Computed values

Q: What does HSE06 give for a thallium dopant on a mercury site in Hg3AsS4Br (P63mc, No. 186) (site fraction 1/12) (remark: doubtful)?
A: The net spin magnetization integrated over the cell is 0.000 Bohr magnetons and the maximum site-projected spin moment is 0.000 Bohr magnetons.

Q: What does r²SCAN give for a neutral silver-on-manganese antisite in InMnAgTe3 (P1, No. 1) (36 atoms per supercell) (remark: doubtful: the moment doesn't fit the electron count, so bands are partly filled on this k-mesh)?
A: The net spin magnetization integrated over the cell is 4.334 Bohr magnetons and the maximum site-projected spin moment is 4.468 Bohr magnetons.

Task: estimate the r2SCAN+D3(BJ) result for a zirconium dopant on a copper site in chalcopyrite CuBS2 (site fraction 1/10) (remark: doubtful: the moment doesn't fit the electron count, so bands are partly filled on this k-mesh).
Answer: net spin magnetization integrated over the cell 2.56 Bohr magnetons and maximum site-projected spin moment 0.948 Bohr magnetons

Task: estimate the PBEsol result for an iron dopant on an indium site in InLa3O6 (Cmc21, No. 36) (site fraction 1/4).
Answer: net spin magnetization integrated over the cell 5 Bohr magnetons and maximum site-projected spin moment 3.565 Bohr magnetons

Task: estimate the LDA result for an iron dopant on a copper site in Cu2AgPS4 (Pmn21, No. 31) (site fraction 1/8).
Answer: net spin magnetization integrated over the cell 3 Bohr magnetons and maximum site-projected spin moment 2.840 Bohr magnetons

Q: What does TM give for a neutral vacancy on the boron sublattice in a sheet of boron monoselenide (36 atoms per supercell) (remark: doubtful)?
A: The net spin magnetization integrated over the cell is 0.333 Bohr magnetons and the maximum site-projected spin moment is 0.063 Bohr magnetons.

Q: What does TASK give for Ag substituting for Rh in TiVRhGa (F-43m) (1 in 8)?
A: The net spin magnetization integrated over the cell is 26 Bohr magnetons and the maximum site-projected spin moment is 2.535 Bohr magnetons.

Q: What does EV93 give for a neutral Si vacancy (site 1 of 2) in LuSi2NbO8 (I-4) (60-atom cell)?
A: The net spin magnetization integrated over the cell is 4.003 Bohr magnetons and the maximum site-projected spin moment is 0.607 Bohr magnetons.